| Compound | Case | Functional | Remark | E_initial (ref. neutral dangling bond + H2(g) + h⁺ at the 4H-SiC VBM) [eV] | Saddle-point energy relative to the isolated neutral dangling bond, a gas-phase H2 molecule and a hole at the top of the 4H-SiC valence band [eV] | Energy of final state w.r.t. neutral dangling bond + gas-phase H2 + hole at the valence band top of 4H-SiC [eV] |
|---|---|---|---|---|---|---|
| a C dangling bond (backed by three Si) near the interface of SiO2 on the polar faces of 4H-SiC (model 3) | 0.8 Å into the 4H-SiC from interface 2, the C face, (000-1), of 4H-SiC against SiO2, total charge +1, reaction: C-H + H on an anion → bare C + H2 | HISS | one path at one site in one model; an end point may not be fully relaxed; the same calculation in HSE06 missed its lab check | -2.25 | 0.38 | 0.24 |